Computed values

According to harmonic transition-state theory on optB88-vdW//rev-vdW-DF2, the reaction H2* → 2 H* on Ru(0001) precovered with 1.9 PhEt per nm² (1.59 nm² cell, PhEt: ethylbenzene) (remark: the same calculation in rev-vdW-DF2 missed its lab check on clean surfaces' barriers; an adsorbed state may be short-lived) has a log10 of the rate constant of the forward reaction in s⁻¹ at 200 °C of 12.3, a log10 of the rate constant of the forward reaction in s⁻¹ at 300 °C of 12.4 and a log10 of the rate constant of the forward reaction in s⁻¹ at 400 °C of 12.5. At the harmonic transition-state theory on RPBE//rev-vdW-DF2 level, on Mo(111), the step Mo((CH3)3CN)(a) → Mo(a) + (CH3)3CN(a) shows a log10 of the rate constant of the forward reaction in s⁻¹ at 200 °C of 2.8, a log10 of the rate constant of the forward reaction in s⁻¹ at 300 °C of 4.5, a log10 of the rate constant of the forward reaction in s⁻¹ at 400 °C of 5.7 and a log10 of the reverse rate coefficient in s⁻¹ per surface site at 300 °C, for unit coverages of the reacting species of 8.3. According to harmonic transition-state theory on RPBE//rev-vdW-DF2, the loss of one H atom from adsorbed NH2NH to the Ir(211) surface, leaving NHNH* and H* has a log10 of the rate constant of the forward reaction in s⁻¹ at 200 °C of 8.1, a log10 of the rate constant of the forward reaction in s⁻¹ at 300 °C of 9.1, a log10 of the rate constant of the forward reaction in s⁻¹ at 400 °C of 9.8 and a log10 of the reverse rate coefficient in s⁻¹ per surface site at 300 °C, for unit coverages of the reacting species of 0.4. According to harmonic transition-state theory on rev-vdW-DF2, C2H2* → 2 CH* on B-precovered Rh(111) (23.8 B/nm²) (periodic surface cell of 1.01 square nanometres) (remark: this method missed its lab check on clean surfaces' barriers; the surface itself rearranges; the layer rearranges into a lower form than its reference; the layer has a lower arrangement that the search missed; counts from the reactant's rearranged layer; the top may be too high, as its layer is in a higher form than the reactant's) has a log10 of the rate constant of the forward reaction in s⁻¹ at 200 °C of 2.2, a log10 of the rate constant of the forward reaction in s⁻¹ at 300 °C of 4.0, a log10 of the rate constant of the forward reaction in s⁻¹ at 400 °C of 5.3 and a log10 of the reverse rate coefficient in s⁻¹ per surface site at 300 °C, for unit coverages of the reacting species of 1.8.